{"compound": "cubic Zn4SeS3", "space_group": "P-43m, No. 215", "system": "Cr(Zn) center, chemically ordered alloy", "method": "HSE06", "nearest-neighbour Cr–S distance, charge state +1 [Å]": 2.30, "chromium displacement from the lattice site in the +1 charge state [Å]": 0.14, "nearest-neighbour Cr–S distance, charge state 0 [Å]": 2.37, "chromium displacement from the lattice site in the 0 charge state [Å]": 0.11, "nearest-neighbour Cr–S distance, charge state -1 [Å]": 2.42, "chromium displacement from the lattice site in the -1 charge state [Å]": 0.22}